Simulation summary

We ran LAK on r2SCAN geometries on a Zn atom (bonded to 4 O; 3.54 Å from the defect) at interstitial H (charge -1; as H on metal; nearest metals Zn at 1.7 Å, Zn at 1.7 Å, Zn at 2.2 Å, Zn at 2.8 Å and Zn at 3.4 Å) in amorphous Ga-Zn mixed oxide with a molar Ga-to-Zn ratio of 1:5 (remark: such values missed their lab check; a learned potential made the glass; usually not the lowest form at this charge) and found that its zinc-67 quadrupolar coupling C_Q is 16.7 MHz.
We ran HSE06 on r2SCAN geometries on a Zn atom (bonded to 4 O; 3.93 Å from the defect) at an O vacancy holding one H (charge +1; as H on metal; the missing O was bonded to 2 In and 2 Zn; nearest metals Zn at 2.0 Å, In at 2.1 Å, Zn at 2.1 Å, In at 2.5 Å and Zn at 2.9 Å) in amorphous In-Zn mixed oxide with a molar In-to-Zn ratio of 1:2 (remark: such values missed their lab check; a learned potential made the glass) and found that its zinc-67 quadrupolar coupling C_Q is 31.5 MHz.